Simulation summary

Task: estimate the DFT (PBEsol) result for Na4Zn4AsPSb2 (I4mm).
Answer: ΔEf -0.32 eV atom⁻¹